Calculated properties

| crystal | symmetry | observed | theory | remark | result |
|---|---|---|---|---|---|
| Zn4Rh5Ni | P4/mmm | - | r2SCAN | - | bulk modulus 200 GPa |
| MnGe2 | I4/mcm | - | r2SCAN | - | magnetization M 0.0 μB per atom |
| GaAg3Y4 | R-3m | - | r2SCAN | - | mean atoms-in-molecules (AIM) charge on Y 1.58 e; mean atoms-in-molecules (AIM) charge on Ag -1.54 e; mean atoms-in-molecules (AIM) charge on Ga -1.70 e |
| Sb3AsS6 | Pmc21 | - | r2SCAN+rVV10 | - | electron effective mass along [100] 0.20 m_0; me*[010] 0.94 m_0; effective electron mass in the c direction 2.0 m_0 |
| Na3USn2S6 | C2/m | - | r2SCAN | - | magnetization M 0.0 μB per atom |
| Pd4Mg4Y3 | Immm | - | r2SCAN | - | elastic constant C44 16.0 GPa; elastic constant C55 20.3 GPa; elastic constant C66 43.7 GPa |
| MoVO5 | Cm | - | r2SCAN+U+rVV10 | - | elastic constant C11 254 GPa; elastic constant C12 96.2 GPa; elastic constant C13 81.7 GPa; elastic constant C22 268 GPa; elastic constant C23 59.9 GPa; elastic constant C33 83.0 GPa |
| SnGaBa2N | P21/m | - | r2SCAN+rVV10 | - | Fermi-level density of states 0.066 per eV per atom |
| Mg3PtO8B2 | C2/m | - | r2SCAN | - | Bader volume averaged over Mg sites 4.6 Å^3; Bader volume averaged over Pt sites 12.5 Å^3; Bader volume averaged over B sites 1.6 Å^3; Bader volume averaged over O sites 13.4 Å^3 |
| Nb3BP | Cmcm | - | r2SCAN | metallic, and in good metals electrons carry most of the heat | Pugh's ductility index (B/G) 1.91; longitudinal sound velocity vL 7.00 km s⁻¹; speed of sound (transverse waves) 3.88 km s⁻¹; vm 4.33 km s⁻¹; Debye temperature 527 K; minimum lattice thermal conductivity 1.4 W/mK |
| scheelite-type W2LaNaO8 | I-4 | W2LaNaO8 (I41/a): optical gap 4.07 eV (powder, UV absorption spectroscopy) | HSE06 | - | theoretical energy band gap 5.7 eV |
| PaOBr | R-3m | - | r2SCAN+rVV10 | - | formation enthalpy -2.7 eV atom⁻¹ |
| Sr2Pd3AgIn4 | P-4m2 | - | r2SCAN | - | perceptual lightness L* 88; color coordinate a* -6; CIE 1976 b* coordinate 13; CIELAB chroma C* 14 |
| OsCe6Br10 | P-1 | - | r2SCAN+U | - | me* at 10° from [110] 18 m_0 |
| RuCo3Sc2 | P63/mmc | - | r2SCAN | - | average volume per atom 14 A^3/atom |
| Bi2O3 | P63mc | - | r2SCAN | - | electron occupation of the 6s subshell per bismuth atom 1.7; normalized first moment of the occupied Bi 6s projected density of states about the VBM -8.46 eV; electron occupation of the 6p subshell per bismuth atom 1.4; normalized first moment of the occupied Bi 6p projected density of states about the VBM -3.69 eV; electron occupation of the 2p subshell per oxygen atom 5.0; normalized first moment of the occupied O 2p projected density of states about the VBM -2.51 eV |